Computed values

We ran SG4 on Cu2ZnGeTe4 in Ama2 (+1.5% uniaxial strain along [010]) and found that its E(ε) − E(0) is 1.060 meV/atom and its axial stress under uniaxial loading (tensile positive) is 0.856 GPa.

When coloradoite (HgTe) ((110)-plane biaxial strain: -3%, cell clamped out of plane) is calculated with GGA-PBEsol, the E(ε) − E(0) is 19.93 meV/atom and the average in-plane stress (tensile positive) is -3.295 GPa.

When D8m W5Si3 ((110)-plane biaxial strain: +1.6%) is calculated with SevenNet-l3i5 (machine-learned potential), the E(ε) − E(0) is 8.757 meV/atom and the average in-plane stress (tensile positive) is 5.884 GPa.

When BaZn2As2 in P-3m1 (+1% biaxial strain in the (0001) plane) is calculated with LDA, the E(ε) − E(0) is 1.823 meV/atom and the average in-plane stress (tensile positive) is 1.236 GPa.

We ran MACE-MPA-0 (machine-learned potential) on L12 Ni3Si ((110)-plane biaxial strain: +2%) and found that its E(ε) − E(0) is 10.08 meV/atom and its average in-plane stress (tensile positive) is 7.238 GPa.

When C6H8Al2O4 in P-1 (+2% axial strain along [001] at fixed cross-section) is calculated with rVV10, the E(ε) − E(0) is 0.541 meV/atom and the axial stress under uniaxial loading (tensile positive) is 0.890 GPa.

We ran PET-MAD-S 1.6 (machine-learned potential) on ordered Rb0.5Li1.5S in C2/m ((100)-plane biaxial strain: +2.25%) and found that its E(ε) − E(0) is 2.966 meV/atom and its average in-plane stress (tensile positive) is 0.990 GPa.

When orthorhombic inverse perovskite Sr3SiO (+1.5% [100]/[010] shear strain) is calculated with r²SCAN, the E(ε) − E(0) is 0.700 meV/atom and the shear stress component is 0.573 GPa.

We ran PET-OMAD-S (machine-learned potential) on VNiGe in P-6m2 (+4.5% [0001]/[1-100] shear strain) and found that its E(ε) − E(0) is 6.804 meV/atom and its shear stress component is 3.876 GPa.

When Tl4SnSe8 in R3m (-1.5% uniaxial strain along [0001]) is calculated with PET-OMAD-S+D3(BJ) (machine-learned potential), the E(ε) − E(0) is 0.949 meV/atom and the axial stress under uniaxial loading (tensile positive) is -0.727 GPa.

When Pt in R-3m ((0001)-plane biaxial strain: +2%, cell clamped out of plane) is calculated with MEAM (force field), the E(ε) − E(0) is 21.87 meV/atom and the average in-plane stress (tensile positive) is 10.91 GPa.

When rock salt ZnO in Fm-3m (+1.5% uniaxial deformation along [001]) is calculated with rigid-ion Morse (force field), the E(ε) − E(0) is 1.502 meV/atom and the axial stress under uniaxial loading (tensile positive) is 3.418 GPa.